1. IGZO (P2/m), hydrogen–nitrogen complex (H<sub>i</sub>–N<sub>O</sub>), cation-ordered structure, O site coordinated by 2 Ga + 2 Zn, average distance 2.03 Å, total magnetic moment 1 μB for q = +3 and 0 μB for q = +2, metastable configuration for q = +2: r2SCAN (remark: one charge is never the lowest (negative U); the pair isn't bound at some charges; one charge would lose its carrier to a band; this method missed its lab check) transition level above valence band (+3/+2) -0.01 eV, transition level below conduction band (+3/+2) 1.80 eV
2. zinc telluride, substitutional rhodium on the zinc site: HSE06 (remark: spin-orbit coupling matters here, and is left out; less sure for a partly filled d or f shell; a charge may not be stable) transition level above valence band (+1/0) 0.09 eV, transition level below conduction band (+1/0) 2.24 eV